Q: What does DD-r2SCAN give for substitutional phosphorus on the oxygen site in monoclinic gallium oxide (at the O site with 4 Ga neighbors (average distance 2.01 Å), spin moment 0 μB in the +5 charge state and 1 μB in the +4 charge state) (remark: it has rearranged away from the named sites; the same atoms are lower as another defect; one charge is never the lowest (negative U); an unsure charge correction; such values missed their lab check)?
A: The E_abs for electron photoemission to the conduction band from q = +4 (vertical) is 4.49 eV.

Task: estimate the DD-r2SCAN result for Sr on Hf's site next to a vacancy of O in monoclinic HfO2 (P21/c) (on the O site with 3 Hf neighbours at a mean 2.08 Å, net spin 1 μB at charge +1 and 0 μB at charge 0) (remark: one charge is never the lowest (negative U); the host also self-traps holes; such values missed their lab check).
Answer: vertical photoionization energy for hole emission from charge state +1 2.35 eV